First-principles data

At the B3LYP level, NaMg31Ge16 (space group I-43m, No. 217) shows a D_calc of 3.03 g/cm³ and an energy above the lowest-energy combination of other phases of 10 meV/atom.